- indium nitride (P63mc, no. 186), IDB*-type inversion domain boundary on the (10-10) plane, stretched by 3% perpendicular to the plane, with the work term for that constant stress included, periodic images 32 Å apart: HSE06 on r2SCAN geometries (remark: not checked against measurements) calculated band gap without the fault 0.519 eV